formula & space group & system & theory & remark & result \\
\hline
CrNi & #221 & - & DFT-LDA & - & largest spin moment on one atom 1.988 μB \\
C6H18Cr2N12 & #148 & at 1 GPa & r2SCAN+rVV10 & - & largest spin moment on one atom 2.689 μB \\
Cu2GaFeO4 & P-6m2 & - & r2SCAN+rVV10 & - & largest spin moment on one atom 4.039 μB \\
ClHoS & #59 & at 2 GPa & LDA (VWN) & - & largest spin moment on one atom 3.755 μB \\
HfSe2Te6TiV2 & #1 & - & HISS & - & largest spin moment on one atom 1.944 μB \\
IrO10Si4 & #130 & - & HSE06+D3 & doubtful: two programs disagree under rVV10 & largest spin moment on one atom 1.936 μB \\
CrO3Si & #51 & - & HSE06 hybrid DFT & not the ground state & largest spin moment on one atom 3.677 μB \\
CrF4Ge & #15 & at 3 GPa & DFT-LDA & - & largest spin moment on one atom 3.950 μB \\
La6IrO12 & R-3 & +3% biaxial strain in the (0001) plane, other dimensions held & HSE06 hybrid DFT & - & largest spin moment on one atom 1.751 μB; median energy of the optical transitions 8.144 eV \\
F6InSbV & #143 & spins 120° spiral & DFT-LDA & doubtful: it relaxed to a cell whose proportions differ from the given one's by over 8% & largest spin moment on one atom 2.458 μB; energy relative to the parallel start -3.797 meV per V atom \\
CdNi2Br6 & P-31m & - & DFT-LDA & - & largest spin moment on one atom 1.343 μB; shear modulus (Hill average) 13.40 GPa; Young's modulus (Hill average) 35.29 GPa; elastic constant C11 83.36 GPa; elastic constant C12 29.60 GPa; elastic constant C13 15.38 GPa \\
BaMnNa2O8P2 & #164 & - & revTPSS & - & largest spin moment on one atom 4.488 μB \\
Sr8RuIrO12 & R-3 & - & HSE06 hybrid DFT & - & largest spin moment on one atom 2.101 μB \\
F6MgV & #12 & -1% biaxial strain in the (100) plane & DFT (PBEsol) & - & largest spin moment on one atom 0.896 μB; energy relative to the unstrained cell 0.691 meV/atom; mean in-plane stress, positive in tension -0.850 GPa \\
CsOsF6 & R-3m & - & HSE06 hybrid DFT & - & largest spin moment on one atom 2.358 μB \\
CoO3Sn & #148 & - & BEEF-vdW & - & largest spin moment on one atom 2.617 μB \\